## unmodified titanium (0001), ordered monolayer of the amine C4H11N (R-NH2 → RNH2*, R = butyl)
rev-vdW-DF2 results
remark: not checked against measurements; r2SCAN+rVV10's magnetism here may be an artefact; a small difference, which magnifies errors; at one density or more, without spin, though the layer may be magnetic
incremental reaction energy per added molecule (3.85 → 4.49 nm⁻², negative if exothermic): -1.1 eV
incremental reaction energy per added molecule (4.49 → 5.39 nm⁻², negative if exothermic): -0.7 eV

## reaction Ru(hfac)2(CO)2* → Ru(hfac)2(CO)* + CO* on Ru(0001) precovered with 5.0 H per nm², 1.59 nm² cell, hfac: hexafluoroacetylacetonate
rev-vdW-DF2 results
remark: this method missed its lab check on clean surfaces' barriers; the search may have missed a lower arrangement of the layer; any barrier to entering the layer is left out
ETS − E(gas-phase reactant): -2.85 eV

## dissociation of adsorbed SiH2Cl2 into adsorbed SiH2Cl and adsorbed Cl on the Si-terminated (011) surface of PtSi (b < a < c setting) precovered with 15.8 Si per nm², 1.58 nm² cell
harmonic transition-state theory on optB88-vdW//rev-vdW-DF2 results
remark: the same calculation in rev-vdW-DF2 missed its lab check on clean surfaces' barriers; the surface itself rearranges; the layer rearranges into a lower form than its reference; the search may have missed a lower arrangement of the layer
log10 of the reverse rate constant in s⁻¹ at 300 °C, per site at unit coverages: -5.1

## amorphous Ga2O3, O atom (bonded to 3 Ga; 3.91 Å from the defect) at interstitial H (charge -1; as a hydroxyl; nearest metals Ga at 2.4 Å, Ga at 2.4 Å, Ga at 2.5 Å, Ga at 3.0 Å and Ga at 3.2 Å)
r2SCAN results
remark: not checked against measurements; a learned potential made the glass; metals trap two of the electrons; without the cell's charged background, about 0.2 eV higher per unit of positive charge; with the core hole its sign may differ
initial-state oxygen 1s core-electron binding energy minus its mean value in the film without defects: 0.21 eV
O 1s binding energy shift in the initial-state approximation, relative to the same atom without the defect: 0.06 eV

## PdSi (Pnma), one extra Si atom, having taken the site of one Pd, which it pushed off
r2SCAN + defect scattering theory results
remark: not checked against measurements; less reliable, as a host atom has left its site
average residual resistivity per at.% over crystal directions, dilute limit: 38.1 μΩ cm per at.%
residual resistivity increase per at.% of defects along [100], dilute limit: 27.0 μΩ cm per at.%
dilute-limit defect resistivity per at.% for current along b: 38.9 μΩ cm per at.%
specific residual resistivity along the c axis (dilute limit): 48.5 μΩ cm per at.%

## Si3Ge (P-4m2) with Tl on 4.17% of the Si sites (1.5×10²¹ cm⁻³), ordered alloy, periodic array of neutral dopants, site beside 2 Si and 2 Ge, at the undoped r2SCAN lattice, site symmetry mm2, no spin-orbit coupling
r2SCAN results
remark: not checked against measurements; another form is close in energy, and other methods may prefer it
EF depth below EV (undoped host in the RBA, same hole density p): 0.430 eV
DOS(EF) of the pristine host under equivalent rigid-band hole doping: 5.9e+21 per eV per cm³

## substitutional W on the Hf site near the interface of amorphous HfO2 on monolayer WS2, 2.8 Å into the amorphous HfO2 from interface 1, at a site bonded to 6 O
TASK results
remark: one site in one model; shallow levels aren't counted
stable charge state across the band gap of monolayer WS2: 2 e

## MgZnSe2 (P-4m2), W at an interstitial site, an ordered alloy
HSE06 results
remark: a lower state may be missing; a further charge may be stable; this method missed its lab check
highest stable charge state: 3 e
lower limit of the stable charge states: 0.00 e

## 4H-SiC (P6_3mc), substitutional Se on the C site, 4H polytype, charge +1, spin 1/2, on the hexagonal site of C, about Cs symmetry, nucleus: Si with 3 C at 1.84 Å and 1 Se at 2.35 Å, with the most spin
DD-PBE0 on HSE06 geometries results
remark: the isotropic part lacks core polarization
²⁹Si a_iso: -55.8 MHz
silicon-29 dipolar hyperfine coupling constant (A∥ − A_iso)/2: -31.5 MHz

## a regular In-O bond near the interface of Al2O3 on In-terminated InP(001), 0.5 Å into the amorphous Al2O3 from interface 1, the upper cation-terminated (001) face of InP against Al2O3, total charge 0, reaction: In-O + H2 → In-H + H-O
r2SCAN results
remark: one path at one site in one model; the bonds that change differ from those named; may include a change elsewhere in the stack; not checked against measurements
energy barrier from the initial state to the transition state: 0.28 eV

## a-InGaZnO4 (cooling rate 3 K/ps), O atom (bonded to 1 In, 1 Ga and 2 Zn; 2.86 Å from the defect) at an O vacancy (charge +2; the missing O was bonded to 3 Ga; nearest metals Ga at 1.6 Å, Ga at 2.1 Å, Ga at 2.7 Å, Ga at 2.7 Å and In at 3.2 Å)
LAK on r2SCAN geometries results
remark: such values missed their lab check; a learned potential made the glass; includes a lasting rearrangement of the glass
¹⁷O C_Q: -2.46 MHz

## dissociation of adsorbed HCOOH into adsorbed HCOO and H on the Ir(211) surface precovered with 1.6 MeCp ligands per nm², 1.82 nm² cell
rev-vdW-DF2 results
remark: not checked against measurements
energy change of the surface reaction, each species adsorbed on its own: -1.22 eV